First-principles data

DFT (r2SCAN) run on Ag4Cd8Pb in I4/mmm finished: magnetic moment = 0.00 μB/atom
DFT (r2SCAN) run on BaSnGeO5 in C2/c finished: magnetic moment = 0.00 μB/atom
r²SCAN+rVV10 run on Li4TiS4 in I-42m finished: magnetic moment = 0.00 μB/atom
DFT (r2SCAN) run on La4Pt3Te in P63/mmc finished: magnetic moment = 0.00 μB/atom
r²SCAN+rVV10 run on Mg2PtAl in P6_3/mmc finished: magnetic moment = 0.00 μB/atom
DFT (r2SCAN) run on Hg11Cd12FeO24 in C2/m (remark: the magnetic order is undecided) finished: magnetic moment = 0.08 μB/atom
DFT (r2SCAN) run on LaRhPdGe2 in I-4m2 (remark: the magnetic order is undecided) finished: magnetic moment = 0.11 μB/atom
DFT (r2SCAN) run on Ta2Ni7 in C2/m finished: magnetic moment = 0.00 μB/atom
HSE06+D3 run on (AsSF3)(NSF3)15 in Cm finished: magnetic moment = 0.00 μB/atom
DFT (PBEsol) run on Sr7Al16GeSi16O64 in P1 finished: magnetic moment = 0.00 μB/atom
r²SCAN+rVV10 run on Cd3BeS4 in Pmn21 finished: magnetic moment = 0.00 μB/atom
r²SCAN0 run on AgBiF4 in P4/mmm finished: magnetic moment = 0.00 μB/atom